| compound | symmetry | method | remark | formation enthalpy [eV per atom] |
|---|---|---|---|---|
| orthorhombic Ga2SiO5 | Cmcm, #63 | r2SCAN+D3(BJ) | doubtful: it includes the strain energy of another functional's geometry | -2.4 |
| rhombohedral BaZnCuSi | R3m, #160 | r2SCAN+SOC | - | -0.3 |
| tetragonal Mg2La2Sb2N | I4/mmm, #139 | mBEEF | - | -1.1 |
| orthorhombic GaAl3AsP2Sb | Amm2, #38 | r²SCAN | - | -0.5 |
| monoclinic BaSrCdB2O6 | Cm, #8 | SCAN+rVV10 | - | -2.8 |
| trigonal ZrNbWN3 | P-3m1, #164 | SevenNet-l3i5 (machine-learned potential) | - | -1.0 |
| orthorhombic ZrIBr2 | Ama2, #40 | r2SCAN+D3(BJ) | - | -1.7 |
| orthorhombic Sr2RuRhFe2Si4 | C222, #21 | HSE06 | - | -0.4 |
| orthorhombic Hf2NiSi2 | Immm, #71 | HSE06 | - | -0.9 |
| cubic CdAu2Sn | Fm-3m, #225 | HSE06 | - | 0.0 |
| ZrHf3CN3 | Amm2 | rSCAN | doubtful: it includes the strain energy of another functional's geometry | -1.8 |
| tetragonal Ir3Zn | P4/mmm, #123 | MACE-MPA-0 (machine-learned potential) | - | 0.0 |
| tetragonal YPdAuAg | I-4m2, #119 | PET-MAD-S 1.6 (machine-learned potential) | - | -0.6 |
| monoclinic La2C2N4ClF | Pm, #6 | SCAN+rVV10 | - | -1.7 |
| orthorhombic Sr5Se4Te | Immm, #71 | PET-OMat-S+D3(BJ) (machine-learned potential) | - | -2.0 |
| cubic Ca2HgPb | Fm-3m, #225 | PBEsol | - | -0.7 |
| orthorhombic AuAlS2 | Ibam, #72 | r2SCAN+D3(BJ) | - | -0.9 |
| tetragonal HfCuGa2 | P4/mmm, #123 | r2SCAN+D3(BJ)-ATM | - | -0.4 |
| monoclinic Li2BiSbSe4 | P2/m, #10 | r2SCAN+D3(BJ) | - | -0.8 |
| tetragonal Zr3NbPd2 | P4/mmm, #123 | PBEsol | - | -0.4 |
| orthorhombic Rb2SnBrI3 | Immm, #71 | LDA | doubtful: it includes the strain energy of another functional's geometry | -1.4 |
| CoPd5 | P-62m | HSE06 | - | -0.1 |
| triclinic SbClBr2 | P1, #1 | r2SCAN+D3(BJ) | - | -0.9 |
| rhombohedral Ti2S3 | R-3m, #166 | r2SCAN+rVV10 | - | -1.6 |
| InHHfF6 | P1 | PBEsol | - | -2.8 |
| rhombohedral CdIn2HfO6 | R3, #146 | RPA@r2SCAN | - | -2.3 |
| trigonal Zr3SSe3Te2 | P3m1, #156 | rVV10 | - | -1.2 |
| cubic NaAg3HfSe4 | P-43m, #215 | SCAN | - | -0.8 |
| Ti2CuZn | I4/mmm | r²SCAN | - | -0.1 |
| hexagonal Ti3AgN | P6_3/mmc, #194 | PET-OMat-S (machine-learned potential) | - | -0.7 |
| tetragonal Pd8Si3Ge | I4mm, #107 | HSE06 | - | -0.8 |
| hexagonal TaCuAl | P-62m, #189 | LDA | doubtful: it includes the strain energy of another functional's geometry | -0.1 |